Calculated properties

Pd1 Rh1 Si2 [Pmc21] by r²SCAN -> C_abs/V of a small sphere in water (400–700 nm) 10 μm²/μm³, C_abs/V of a small sphere in water (700–1350 nm) 5.8 μm²/μm³
Ag2Au9Sb [P4/mmm] by r²SCAN -> bulk resistivity times mean free path along the axis where the product is largest 15.4 ×10⁻¹⁶ Ω m²